First-principles data

Crystal, Case, Method, Remark, "Trap energy E_T − E_V for the +1/0 transition, with respect to the a-Al2O3 valence band [eV]"
"near-interface O vacancy with 2 N substituted for 2 O beside it, for amorphous Al2O3 on amorphous SiO2", "in the amorphous Al2O3, 1.2 Å away from interface 1", DFT-HSE06, one site in one model; includes a wider rearrangement of the stack; this method missed its lab check, 1.60